{"formula": "Na6ZnGe2", "sg": "C2/m", "case": "(010) surface, 10.4 Å film", "xc": "vdW-DF", "remark": "doubtful", "work function φ [eV]": 2.59}